DFT results

* low-density a-SiO₂, one NH3 molecule, most favorable site in one cell, center to nearest glass atom 2.16 Å before insertion, shortest contact after insertion 1.90 Å for N–Si: rev-vdW-DF2 on r²SCAN+rVV10 geometries (remark: not checked against measurements; the glass is a bond-switching model) E_sol (vs. free gas, < 0 if bound) -0.70 eV
* interstitial K in amorphous Ga₂O₃, q = +1, midgap Fermi level, mean over the most stable site in each supercell: r²SCAN+rVV10 on r²SCAN geometries (remark: not checked against measurements; a learned potential made the glass) insertion energy relative to bulk K -3.40 eV, insertion energy relative to an isolated K atom -4.32 eV
* cubic rhodium aluminide in Pm3̄m, one C atom captured by the Al monovacancy, C coordination: 1 Al + 4 Rh, incl. E_f(V_Al) vs. elemental Al, C source: CH₄, H₂ released: DFT-r2SCAN (remark: not checked against measurements) solution energy without ZPE correction 7.36 eV, zero-point-corrected energy of solution ΔE_sol 6.78 eV
* CoAl in Pm-3m, B trapped at a vacancy of Co, B next to 8 Al and 6 Co, including the vacancy's formation, B taken from B2H6 with release of H2, removed Co referred to the pure element: r²SCAN+rVV10 on rescaled r²SCAN geometries (remark: not checked against measurements; run without spin, though r2SCAN would give the crystal moments) solution energy without ZPE correction 3.03 eV, ΔE_sol (with r2SCAN ZPE correction) 2.64 eV
* extra ruthenium atom in porous organosilicate glass (SiCOH) with a 2:3 methyl-to-Si ratio, q = -1, midgap Fermi level, mean over the most stable site in each supercell: DD-PBE0 on r²SCAN geometries (remark: not checked against measurements; the glass is a bond-switching model) insertion energy relative to an isolated Ru atom 2.30 eV
* cubic trinickel aluminide in Pm3̄m, B in an interstitial position (Bᵢ), energetically favored site, boron surrounded by 6 Ni, supplied by B₂H₆ decomposition giving off H₂: DFT-r2SCAN (remark: not checked against measurements; run without spin, though r2SCAN would give the crystal moments) solution energy without ZPE correction -0.73 eV, zero-point-corrected energy of solution ΔE_sol -1.04 eV
* cubic titanium nitride in Fm3̄m, Au atom occupying a Ti lattice site (AuTi), chemical potentials bounded by the elemental phases or spontaneous vacancy formation, competing compounds not considered: optB86b-vdW on r²SCAN geometries (remark: not checked against measurements) heat of solution of bulk gold at the Ti-rich limit 7.44 eV, heat of solution of bulk gold at the N-rich limit 4.92 eV
* fluorosilicate glass (SiOF) with 7% F (modelled as Si36F8O68), one Xe atom, at one cell's lowest site, centred 3.61 Å from the nearest atom of the undisturbed glass, closest contact Xe to F 3.64 Å: r²SCAN on r²SCAN+rVV10 geometries (remark: not checked against measurements; the glass is a bond-switching model) E_sol (vs. free gas, < 0 if bound) -0.10 eV
* amorphous SiN:H containing 20 at.% hydrogen (modeled as Si₄₄N₆₂H₂₆), one Ar atom, most favorable site in one cell, center to nearest glass atom 2.16 Å before insertion, shortest contact after insertion 2.31 Å for Ar–H: PBE0-D3(BJ) on r²SCAN+rVV10 geometries (remark: not checked against measurements; the glass is a bond-switching model) E_sol (vs. free gas, < 0 if bound) 0.39 eV
* Ta2N in P-31m, Co on N's site, the lowest of the inequivalent sites: RPBE on r²SCAN geometries (remark: not checked against measurements) defect formation energy of dissolved Co, chemical potentials set by bulk Co and N₂ 4.93 eV
* orthorhombic titanium disilicide in Fddd, Ag atom occupying a Si lattice site (AgSi), chemical potentials bounded by the elemental phases or spontaneous vacancy formation, competing compounds not considered: RPBE on r²SCAN geometries (remark: not checked against measurements) heat of solution of bulk silver at the Ti-rich limit 1.47 eV, heat of solution of bulk silver at the Si-rich limit 2.24 eV
* TaSi2 in P6222, interstitial Co: optB86b-vdW on r²SCAN geometries (remark: not checked against measurements) E_sol(Co) vs. bulk Co 1.02 eV
* orthorhombic dimolybdenum carbide in Pbcn, Co atom occupying a Mo lattice site (CoMo): DFT-r2SCAN (remark: not checked against measurements) Co impurity formation energy, referenced to bulk Co and bulk Mo 1.25 eV
* interstitial Sb in amorphous SiO₂, q = 0, average of the lowest-energy sites of the cells: DFT-r2SCAN (remark: not checked against measurements; a learned potential made the glass) insertion energy relative to bulk Sb 2.54 eV, insertion energy relative to an isolated Sb atom 0.00 eV
* a-SiO_x with x = 1.5 (simulation cell: Si₄₄O₆₆), one H2 molecule, most favorable site in one cell, center to nearest glass atom 3.05 Å before insertion, shortest contact after insertion 2.89 Å for H–O: rev-vdW-DF2 on r²SCAN+rVV10 geometries (remark: not checked against measurements; the glass is a bond-switching model) E_sol (vs. free gas, < 0 if bound) -0.14 eV
* TaN in P-6m2, interstitial F, most stable site, F next to 3 Ta and 6 N, F taken from F2 gas: RPBE on rescaled r²SCAN geometries (remark: not checked against measurements) solution energy without ZPE correction 1.53 eV, ΔE_sol (with r2SCAN ZPE correction) 1.62 eV
* cubic platinum in Fm3̄m, N in an interstitial position (Nᵢ), ground-state configuration, N adjacent to 4 Pt, N₂ gas as the N reservoir: r²SCAN+rVV10 on rescaled r²SCAN geometries (remark: the same calculation in r2SCAN missed its lab check on heats of solution; run without spin, though r2SCAN would give the crystal moments) solution energy without ZPE correction 1.93 eV, ΔE_sol (with r2SCAN ZPE correction) 1.97 eV
* IrAl in Pm-3m, interstitial N, most stable site, N taken from NH3 with release of H2: RPBE on rescaled r²SCAN geometries (remark: not checked against measurements; the real crystal is probably full of vacancies, unlike this ideal one) solution energy without ZPE correction 4.16 eV, ΔE_sol (with r2SCAN ZPE correction) 3.77 eV
* hydrogenated amorphous silicon carbonitride (a-SiCN:H, 21 at.% H, Si₄₆N₃₂C₂₆H₂₈ cell), one H2O molecule, deepest energy well in a single cell, centered 2.05 Å from the closest atom of the undisturbed matrix, with a closest H–H contact of 2.00 Å: rev-vdW-DF2 on r²SCAN+rVV10 geometries (remark: not checked against measurements; the glass is a bond-switching model; for the intact gas, which may also react with the glass) E_sol (vs. free gas, < 0 if bound) -0.61 eV
* interstitially incorporated Na in H-containing amorphous SiBCN (8% H), q = +1, midgap Fermi level, mean over the most stable site in each supercell: r²SCAN+rVV10 on r²SCAN geometries (remark: not checked against measurements; the glass is a bond-switching model; the guest binds to a flaw of the glass in some cells; the glass settled further in some cells) insertion energy relative to bulk Na -1.38 eV, insertion energy relative to an isolated Na atom -2.51 eV
* interstitial Ru in amorphous Y₂Si₂O₇, q = +3, midgap Fermi level, mean over the most stable site in each supercell: DD-PBE0 on r²SCAN geometries (remark: not checked against measurements; a learned potential made the glass) insertion energy relative to an isolated Ru atom -2.38 eV
* cubic iridium in Fm3̄m, Ti substitutional (TiIr): PBEsol on r²SCAN geometries (remark: not checked against measurements) E_sol(Ti) vs. bulk Ti -2.82 eV
* Re in P63/mmc, Ru on Re's site: DFT-r2SCAN (remark: not checked against measurements) E_sol(Ru) vs. bulk Ru -0.23 eV
* Si₃₂P₄O₇₄ model of phosphosilicate glass with one phosphorus atom per eight silicon atoms, one H2 molecule, most favorable site in one cell, center to nearest glass atom 3.02 Å before insertion, shortest contact after insertion 2.79 Å for H–O: PBE0-D3(BJ) on r²SCAN+rVV10 geometries (remark: not checked against measurements; the glass is a bond-switching model) E_sol (vs. free gas, < 0 if bound) -0.16 eV
* added Ga atom in a-SiN:H (H content 20 at.%), q = 0, average of the lowest-energy sites of the cells: DD-PBE0 on r²SCAN geometries (remark: not checked against measurements; the glass is a bond-switching model; the guest binds to a flaw of the glass in some cells) insertion energy relative to an isolated Ga atom -0.97 eV
* cubic tantalum carbide in Fm3̄m, Co atom occupying a Ta lattice site (CoTa), chemical potentials bounded by the elemental phases or spontaneous vacancy formation, competing compounds not considered: RPBE on r²SCAN geometries (remark: not checked against measurements) heat of solution of bulk cobalt at the Ta-rich limit 2.35 eV, heat of solution of bulk cobalt at the C-rich limit 1.93 eV
* cubic tungsten in Im3̄m, Cl in an interstitial position (Clᵢ), energetically favored site, chlorine surrounded by 4 W, supplied by HCl decomposition giving off H₂: DFT-r2SCAN (remark: not checked against measurements) solution energy without ZPE correction 9.36 eV, zero-point-corrected energy of solution ΔE_sol 9.40 eV
* cubic hafnium nitride in Fm3̄m, Ag atom occupying a Hf lattice site (AgHf): RPBE on r²SCAN geometries (remark: not checked against measurements) Ag impurity formation energy, referenced to bulk Ag and bulk Hf 4.15 eV
* cubic molybdenum in Im3̄m, vacancy-trapped nitrogen, relative to the vacancy-free host, N adjacent to 5 Mo, NH₃ as N source and H₂ as by-product: DFT-r2SCAN (remark: not checked against measurements) solution energy without ZPE correction 2.67 eV, zero-point-corrected energy of solution ΔE_sol 2.25 eV
* cubic iron in Im3̄m, H in an interstitial position (Hᵢ), ferromagnetic phase, H at its ground-state site, 4 Fe in its first shell, H₂ gas as the hydrogen source: RPBE solution energy without ZPE correction 0.29 eV, zero-point-corrected energy of solution ΔE_sol 0.38 eV
* organosilica glass (SiCOH) with Si:CH3 = 3:2 (model composition Si₂₇C₁₈O₄₅H₅₄), one NO molecule, most favorable site in one cell, center to nearest glass atom 2.52 Å before insertion, shortest contact after insertion 2.68 Å for N–O: rev-vdW-DF2 on r²SCAN+rVV10 geometries (remark: not checked against measurements; the glass is a bond-switching model; the search can miss sites where the gas takes an electron or reacts; a structure isn't fully relaxed) E_sol (vs. free gas, < 0 if bound) -0.21 eV
* Ru2Al3 in I4/mmm, interstitial N, most stable site, N next to 2 Al and 4 Ru, N taken from N2 gas: PBEsol on rescaled r²SCAN geometries (remark: not checked against measurements) solution energy without ZPE correction 0.24 eV, ΔE_sol (with r2SCAN ZPE correction) 0.27 eV